CuTe4ThY in P2/m, monoclinic was studied in r²SCAN+D4, where its formation energy per atom equals -1.19 eV atom⁻¹.
the (01-18) Be2C3Zr2 surface in R-3m, rhombohedral was studied in r2SCAN, where its workfunction equals 4.05 eV.